We ran RPBE + transition-state theory with r²SCAN vibrations on Pd2Si (P-62m) (0.2 at.% excess Pd) (remark: the same calculation in r2SCAN missed its lab check on diffusion in compounds; the vibrations may not be converged with the k-points; may not be converged with the cell's size; the crystal distorts easily, so it may depend on the cell; may be far off, as the crystal is nearly unstable; a lower path may exist) and found that its log10[Df.u. (cm² s⁻¹)] for net mass transport, not tracer diffusion, at 100 °C, ∥ c is -12.6, its log10[Df.u. (cm² s⁻¹)] for net mass transport, not tracer diffusion, at 300 °C, ∥ c is -9.8 and its log10[Df.u. (cm² s⁻¹)] for net mass transport, not tracer diffusion, at 400 °C, ∥ c is -9.1.